| Compound | Space group | System | Theory | Remark | Overall reaction energy per removed atom [eV] |
|---|---|---|---|---|---|
| solid ZrF4 | C2/c | etch reaction ZrF4(s) + 2 C2H6(g) → ZrF2(C2H5)2(g) + 2 HF(g) | RPBE//r2SCAN+rVV10 | only r2SCAN+rVV10 has a lab check's verdict | 5.47 |